DFT results

compound & symmetry & case & functional & remark & lowest resonant phonon-scattering frequency (sharp or broad, from the scattering phase shifts) [THz] \\
\hline
4H-SiC & P6$_{3}$mc & Y-on-Si substitution (YSi), 4H, Si(k) site, q = -1 & HSE06 (partly with r2SCAN force constants) + T-matrix & not checked against measurements; the defect's scattering is probably a little low; a charged defect's resonance can depend on the cell's size; from a small supercell, whose images affect the defect strongly & 3.8 \\